First-principles data

With HSE06-D3(BJ)//r2SCAN+rVV10 with a ωB97M-V cluster correction, we obtain for the etch step (*O)3SiCl + Cl2(g) → (*O)2SiCl2 + *OCl (Cl2 breaking the Si-O back bond) on single-silanol-terminated (101) surface of α-cristobalite SiO₂ with a hydroxyl density of 4.9 nm⁻² (1.63 nm² surface cell) (remark: not checked against measurements) an energy of adsorption before reaction (negative = favourable) of -0.35 eV and a relative energy of the product (separated reactants = 0) of 2.12 eV. With HSE06-D3(BJ)//r2SCAN+rVV10, we obtain for the reaction SiCl4(g) + H* → SiCl3* + HCl(g) (exchange with a surface group; the two bonds swap partners) at a surface Si atom on H/Si(111) (1.15 nm² supercell) (remark: not checked against measurements) a pre-reaction adsorption energy (negative = energetically favorable) of -0.42 eV, a final-state energy with the by-product desorbed, referenced to the isolated reactants of 0.23 eV, an E(adsorbed products before desorption) − E(separated reactants) of 0.00 eV and an energy change on desorption of the product molecule (adsorbed → gas) of 0.23 eV.